First-principles data

## rhombohedral Zr$_{2}$Te$_{3}$ (R$\bar{3}$, #148), (0001) surface, outermost layer Zr, subsurface 3 Te and, on the other side, outermost layer 3 Te, subsurface Zr
r2SCAN+rVV10 results
mean surface energy: 0.80 J/m²
mean tensile surface stress averaged over directions: -0.2 N/m

## cubic Mn$_{2}$FeSi (F$\bar{4}$3m, #216), (1 0 0) surface, outermost layer MnFe, subsurface MnSi and, on the other side, outermost layer MnSi, subsurface MnFe
r2SCAN results
mean surface energy: 2.13 J/m²
mean tensile surface stress averaged over directions: 3.2 N/m